| formula | space group | method | result |
|---|---|---|---|
| monoclinic CPONCl2 | No. 14 | r²SCAN+rVV10 | field gradient Vzz (C) -3.50 ×10²¹ V/m²; field gradient's asymmetry (C) 0.12; field gradient Vzz (P) -11.8 ×10²¹ V/m²; field gradient's asymmetry (P) 0.14; field gradient Vzz (O) 6.61 ×10²¹ V/m²; field gradient's asymmetry (O) 0.25 |
| triclinic C8H13NO3 | No. 2 | r²SCAN+rVV10 | distance to the next valence band 0.02 eV |
| monoclinic ScMn2Se3 | No. 12 | r²SCAN | spin polarisation at Fermi level 2 % |
| monoclinic CuSc2Ge2 | No. 12 | r²SCAN | mean Bader basin volume (Sc) 11.9 Å³; mean Bader basin volume (Cu) 15.7 Å³; mean Bader basin volume (Ge) 23.7 Å³ |
| monoclinic C14H12CuN4O4 | No. 14 | r²SCAN+rVV10 | elastic constant (C46) 1.4 GPa |
| trigonal Mg2SrN2 | No. 164 | r²SCAN | mean Bader charge (Sr) 1.39 e; mean Bader charge (Mg) 1.64 e; mean Bader charge (N) -2.34 e |
| monoclinic LaSbF8 | No. 11 | r²SCAN | gap slope with pressure 4.3 meV/GPa; calculated gap slope with log volume -0.13 eV; calculated least direct gap slope with log volume -0.13 eV; hydrostatic bulk modulus 30.4 GPa |
| hexagonal RhTiAs | No. 189 | r²SCAN | plasma frequency 1.66 eV; rms Fermi velocity 1.97 ×10⁵ m/s; resistivity times mean free path 37.1 ×10⁻¹⁶ Ω m²; lowest plasma frequency 1.61 eV; highest plasma frequency 1.77 eV; resistivity times mean free path along best axis 32.8 ×10⁻¹⁶ Ω m² |
| tetragonal Pd15Hf4Mg | No. 123 | r²SCAN | field gradient Vzz (Mg) 0.22 ×10²¹ V/m²; field gradient's asymmetry (Mg) 0.00; quadrupole coupling size (Mg) 1.08 MHz; highest NQR line (Mg) 0.323 MHz |
| orthorhombic Pd3V | No. 59 | r²SCAN | calculated band gap 0.00 eV |
| hexagonal AuAgBa | No. 187 | r²SCAN | absorption of a small sphere in water (400 to 700 nm) 34 μm²/μm³; absorption of a small sphere in water (700 to 1350 nm) 8.6 μm²/μm³ |
| cubic BiAuPt | No. 216 | r²SCAN | states at Fermi level with spin-orbit coupling 0.42 per eV per atom |